Formula, Space group, System, Theory, Lowest optical phonon at the zone centre (negative if imaginary) [cm⁻¹]
α-BeCl2, Ibam, -, rVV10, 78.08
Ga2AlAs3, Imm2, "+3% uniaxial strain along [010], other dimensions held", GFN1-xTB (tight binding), 63.32